Formula  Case  Theory  Remark  Result
a regular Si-Si bond with added H and OH near the interface of SiO2 on Si0.5Ge0.5(001) strained to Si  1.6 Å into the Si0.5Ge0.5 from interface 1  TASK  one site in one model; one charge is only metastable; a lower structure may be missing; its depth differs with its charge; the same calculation in HSE06 missed its lab check  (+2/0) charge transition level above the VBM of Si0.5Ge0.5 -0.79 eV
P on Ge's site with added H near the interface of pseudomorphic Si0.5Ge0.5 on Si(001)  3.5 Å into the Si0.5Ge0.5 from interface 1  HISS  one site in one model; a metastable level in HSE06; the passivant doesn't stay bonded at the defect; the same calculation in HSE06 missed its lab check  (+2/+1) charge transition level above the VBM of Si0.5Ge0.5 0.09 eV